## monoclinic HfO2 in P21/c, interstitial Ag, net spin 1 μB at charge 0 and 0 μB at charge -1
DD-r²SCAN results
remark: one charge is never the lowest (negative U); one vibration describes it poorly; such barriers missed their lab check, and real ones can be far lower
classical barrier to electron trapping by the defect in charge state 0, from configuration-coordinate curves: 0.08 eV
non-radiative electron-capture barrier by Marcus theory, starting from charge state 0: 0.00 eV